Simulation summary

formula, symmetry, functional, result
La3RhIn2Al3, P-62m, DFT-r2SCAN, ρλ along the worst axis 53.0 ×10⁻¹⁶ Ω m²
hexagonal Y3Zr, "P-6m2, no. 187", DFT-r2SCAN, ρλ along the worst axis 108 ×10⁻¹⁶ Ω m²
hexagonal Hf6MnP2, "P-62m, no. 189", DFT-r2SCAN, ρλ along the worst axis 60.7 ×10⁻¹⁶ Ω m²
monoclinic ScPt2Si3, "C2/m, no. 12", DFT-r2SCAN, ρλ along the worst axis 58.3 ×10⁻¹⁶ Ω m²
orthorhombic Sr2Pd5Si4, "Cmce, no. 64", DFT-r2SCAN, ρλ along the worst axis 35.4 ×10⁻¹⁶ Ω m²
tetragonal CaLa2Ga2, "P4/mbm, no. 127", DFT-r2SCAN, ρλ along the worst axis 39.2 ×10⁻¹⁶ Ω m²; spin polarization of the current 7 %
Zn2GaF8, P-1, r2SCAN+rVV10, ρλ along the worst axis 301 ×10⁻¹⁶ Ω m²; spin polarization of the current -100 %
tetragonal Au5Zn4Bi, "P4/mmm, no. 123", DFT-r2SCAN, ρλ along the worst axis 16.4 ×10⁻¹⁶ Ω m²
TiPt3Cu2, Cmmm, DFT-r2SCAN, ρλ along the worst axis 17.0 ×10⁻¹⁶ Ω m²
monoclinic Ca2Pt2Zn3Ga, "Cm, no. 8", DFT-r2SCAN, ρλ along the worst axis 42.1 ×10⁻¹⁶ Ω m²
rhombohedral K6TiF12, "R-3, no. 148", DFT-r2SCAN, ρλ along the worst axis 200 ×10⁻¹⁶ Ω m²; spin polarization of the current -100 %
Sr3RhGe3, Cmcm, DFT-r2SCAN, ρλ along the worst axis 152 ×10⁻¹⁶ Ω m²
rhombohedral CrTi3Te6, "R-3, no. 148", DFT-r2SCAN, ρλ along the worst axis 103 ×10⁻¹⁶ Ω m²; spin polarization of the current 97 %
Zr6RhZn5, Immm, DFT-r2SCAN, ρλ along the worst axis 31.8 ×10⁻¹⁶ Ω m²
Mg7Ni2In2, Immm, DFT-r2SCAN, ρλ along the worst axis 16.3 ×10⁻¹⁶ Ω m²
monoclinic Mg4Zn7, -, DFT-r2SCAN, ρλ along the worst axis 32.6 ×10⁻¹⁶ Ω m²